Computed values

compound; space group; case; theory; remark; island aspect ratio (maximum width/minimum width); L_step/L_total for island edges along [1-12] [%]
cubic Cu; No. 225; large monolayer-high island on the (110) surface, unreconstructed, Wulff construction at 0 K using steps along [1-10], [1-12] and [001]; r2SCAN+rVV10 on rescaled PBEsol geometries; "this method missed its lab check; not converged with the slab's thickness or the k-mesh; sensitive to numerical error, as the lowest step costs so little"; 6.52; 4